Simulation summary

| Formula | Space group | Theory | Enthalpy of formation [eV atom⁻¹] |
|---|---|---|---|
| orthorhombic Ba3SiBr2 | Immm | r²SCAN+rVV10 | -1.52 |
| rhombohedral BaZr(BO3)2 | R-3c | HSE06 | -3.07 |
| rhombohedral La2O | R-3m | r²SCAN+rVV10 | -1.93 |
| trigonal MnCuSb2 | P-3m1 | r2SCAN | -0.07 |
| SrCaGe | Pnma | r²SCANh | -0.73 |
| Cu2ZnSiSe4 | Pmn21 | r2SCAN | -0.49 |
| double perovskite Ba2MgReO6 | - | r2SCAN | -2.71 |
| rhombohedral La4ON2 | R-3m | r2SCAN | -1.79 |
| orthorhombic BaCaSn | Pnma | r²SCAN+rVV10 | -0.84 |
| orthorhombic ZnGa2GeN4 | Pmn2_1 | r2SCAN | -0.48 |
| SmZnSn | P63/mmc | r2SCAN | -0.73 |
| orthorhombic TiGeO4 | Cmmm | r2SCAN | -2.56 |